Simulation summary

Crystal & Symmetry & Case & Functional & Remark & Result \\
\hline
rhombohedral Al8C3N4 & R-3m & dilute Zr-for-Al substitution (ZrAl) & r²SCAN & with a chemical potential of -0.39 eV for the replaced atom & solution energy relative to the elemental solute -0.80 eV \\
Zn2GeSiP4 & I-4 & Ge on Zn's site, site 2a at 0 0 0 & HSE & further charges may be stable & (2+/1+) charge transition level above the VBM 1.28 eV; (2+/1+) charge transition level below the CBM 0.61 eV; (1+/0) charge transition level above the VBM 1.52 eV; (1+/0) charge transition level below the CBM 0.36 eV \\
wurtzite GaP & P63mc & interstitial P & r²SCAN with HSE06 band edges & - & (1+/0) charge transition level above the VBM 0.70 eV; (1+/0) charge transition level below the CBM 1.46 eV; (0/1-) charge transition level above the VBM 1.16 eV; (0/1-) charge transition level below the CBM 1.00 eV \\
B2 ScCu & Pm-3m & (111) slab, terminated by half a layer of Cu over Sc & r²SCAN & - & isotropic surface stress f (tensile positive) 1.8 N/m \\